With r2SCAN meta-GGA, we obtain for VCo5Ni2 (space group Pmmm) a density of 8.78 g/cm^3, a formation energy with respect to competing phases of 50 meV/atom, a crystal binding energy relative to isolated atoms of 4.74 eV/atom and a total density of states (TDOS) at EF of 0.84 per eV per atom.